Formula & System & Theory & Remark & Greatest force pulling the departing fragment back [eV/Å] & Rise of the departing fragment at the greatest force [Å] \\
\hline
H-passivated Si(100)-2×1 (one H on every dimer atom) after H-to-I exchange at an areal density of 3.4 nm⁻² & recoil ejection of SiI from the surface, kick along the outward normal to the group SiI as a whole, which has 3 Si-Si bonds to the surface and whose Si lies 2.27 Å below the highest atom, 1.18 nm² cell at 0 K, one trajectory after a recoil of 31.27 eV, the departing fragment being the kicked atoms with any ligands that hung on them, less any that have broken away & r2SCAN molecular dynamics & - & 4.56 & 1.23 \\
hydroxylated monoclinic HfO2(-111), with 2.3 terminal OH, 2.3 bridging OH and 2.3 H2O per nm² & recoil ejection of Hf from the surface, kick along the outward normal to the Hf atom, which has 6 Hf-O bonds to the surface and lies 2.31 Å below the highest atom, 1.31 nm² cell at 0 K, one trajectory after a recoil of 20.85 eV, the departing fragment being the kicked atoms with any ligands that hung on them, less any that have broken away & r2SCAN molecular dynamics & may be off, as the trajectory didn't conserve energy well & 8.19 & 1.06 \\